| Crystal | Symmetry | System | Method | Remark | Result |
|---|---|---|---|---|---|
| SrKCO$_{3}$F | P$\bar{6}$m2, hexagonal | ε$_{biax}$ = -1% in the (0001) plane | GLLB-SC | doubtful | directionally averaged hole effective mass (harmonic mean) 2.783 m_0 |
| ordered Ge$_{0.5}$Sn$_{0.5}$O$_{2}$ | Cmmm, orthorhombic | - | PW91 | - | directionally averaged hole effective mass (harmonic mean) 1.412 m_0; Hill shear modulus 100.8 GPa; Young's modulus (Voigt–Reuss–Hill average) 258.5 GPa; Poisson's ratio (Voigt–Reuss–Hill average) 0.282; longitudinal sound velocity v$_{l}$ (polycrystalline) 7.256 km/s; transverse sound velocity v$_{t}$ of the polycrystalline aggregate 3.998 km/s |